Computed values

[r2SCAN] NaInSn2 in P2_12_12_1: formation energy from the elements = -0.21 eV atom⁻¹